First-principles data

clean (110) facet of W, reaction Ru(tmm)(CO)3 → Ru(tmm)(CO)2* + CO* (Ru(tmm)(CO)3 = tricarbonyl(trimethylenemethane)ruthenium) at a full inhibitor layer of 3-hexyne (bound by hexyne → C6H9* + ½ H2; 3.4 per nm²), slab cell with a surface area of 1.48 nm² by r2SCAN+rVV10 -> partial charge of the reacting W atom at the transition state from Bader analysis 0.30 e, partial charge of the reacting Ru atom at the transition state from Bader analysis 0.81 e, partial charge of the reacting C atom at the transition state from Bader analysis 0.95 e